## SiGe (No. 51), superlattice, 4/4 stacking
PBE results
mean nearest-neighbour (NN) distance of germanium for a coordination number of 4: 2.458 Å

## SnMgGe₂N₄ (No. 8)
r²SCAN results
mean nearest-neighbour (NN) distance of germanium for a coordination number of 4: 1.862 Å

## Sn₂Si₃Ge₃ (No. 6), superlattice, 1/1 stacking
PBE results
mean nearest-neighbour (NN) distance of germanium for a coordination number of 4: 2.536 Å
mean nearest-neighbour (NN) distance of silicon for a coordination number of 4: 2.483 Å